r²SCAN run on Si substituting for Cu at the Σ5 (310)[001] symmetric tilt grain boundary in θ-CuAl2, GB solute coverage = 1.1 atoms nm⁻² (remark: may include another fault beside the boundary; the solute's site lies off the boundary plane) finished: minimum Si–Cu separation = 2.29 angstrom, minimum Si–Al separation = 2.52 angstrom, silicon solute charge by Bader partitioning = -1.99 e, solute-induced expansion normal to the boundary (relative to the clean boundary) = 0.03 angstrom